[HISS] zinc on the hafnium site near the interface of a-HfO2 on a-InGaZn4O7, at a depth of 1.9 Å in amorphous HfO2 from interface 2, 8-fold coordinated by O (remark: one site in one model; includes a wider rearrangement of the stack; involves a charge at which the stack's own anions bond to each other; not converged with the cell's size; the same calculation in HSE06 missed its lab check): Et − Ev (0/-2), a-InGaZn4O7 = 2.33 eV
[ωB97M-V/C-PCM//B3LYP-D4] Si-O bond breaking by H3PO4(aq) in SiO2 modeled as a Si(OSiH3)(OH)2-OSiH3 cluster, no extra explicit waters, [etchant] = 1 mol/L, by an associative mechanism (remark: this method missed its lab check; the change with temperature is unreliable): common logarithm of the transition-state theory (TST) rate per bond per second in 1 molar etchant at 80 °C = -0.2, common logarithm of the transition-state theory (TST) rate per bond per second in 1 molar etchant at 160 °C = 0.3
[DFT (r2SCAN)] cubic ruthenium monosilicide (RuSi) [Pm-3m], under (001)[100] shear, all other stress components relaxed (remark: past the first instability in r2SCAN): τ_true at shear strain γ = 14% = 14.3 GPa, τ_true at shear strain γ = 17.5% = 18.0 GPa, τ_true at shear strain γ = 21% = 21.0 GPa, τ_true at shear strain γ = 24.5% = 23.2 GPa, τ_true at shear strain γ = 28% = 24.7 GPa, τ_true at shear strain γ = 31.5% = 25.0 GPa
[r2SCAN+rVV10] isolated Zn adatom on Os(0001) (remark: this method missed its lab check on metal adatoms): adsorption energy referenced to the isolated gas-phase atom (negative if bound) = -2.112 eV
[RPBE//r2SCAN+rVV10] chlorine-modified α-quartz SiO2(0001), obtained from the bare siloxane-terminated surface by replacing 0.7 O/nm² with 2 Cl apiece, reaction O(surface) + Cl2(g) → 2 Cl(surface) + 1/2 O2(g), 1.44 nm² supercell (remark: not checked against measurements; a rebuilt layer, which a real surface needn't reach): coverage-averaged reaction energy, 0 → this coverage = -0.10 eV
[r2SCAN on HSE06 geometries] C-type yttrium(III) oxide, Ge-Si pair (Ge_Y–Si_Y), charge +1, spin 1/2, on the Y site with 6 O at a mean 2.28 Å and the Y site with 6 O at a mean 2.28 Å, about C1 symmetry, nucleus: O with 1 Ge at 1.89 Å and 3 Y at 2.37 to 2.47 Å, 1.89 Å from the atom with the most spin (remark: this charge is never the stable one; in a test radical the isotropic part was over 25% off the all-electron value): isotropic hyperfine interaction with the oxygen-17 nucleus = -65.9 MHz, electron–nuclear dipolar coupling constant T for ¹⁷O (A∥ = A_iso + 2T) = -16.9 MHz
[PBEsol ΔSCF on r2SCAN+rVV10 geometries] bare (001) surface of C54-TiSi2, Ti atom (bonded to 4 N, and to 2 Si of the surface) of intact adsorbed Ti(NMe2)4, adsorbate coverage of 0.64 per nm² (remark: its lab check passed, but had no case like this; the thin slab distorts; the surface is metastable, as it has a lower form; partly dissociated, with a bond stretched by over 18%; its calibration, in a metal, may not carry over; less sure for a transition metal in a compound): binding energy of the Ti 2p3/2 photoemission line (zero at the Fermi level, calibrated using one measured line) = 454.94 eV
[RPBE//rev-vdW-DF2] splitting of surface-bound SiF2N(CH3)2 into surface-bound N(CH3)2 and SiF2 on the Si-terminated (210) face of HfSi (b shortest, a longest): activation energy from the adsorbed reactant = 0.57 eV